According to DFT (r2SCAN), an extra La atom in fluorosilicate glass (SiOF) with 7% F (charge +2, mean over cells' lowest sites) (remark: this method missed its lab check; the glass is a bond-switching model) has a distance from La to its nearest atom of 2.41 Å.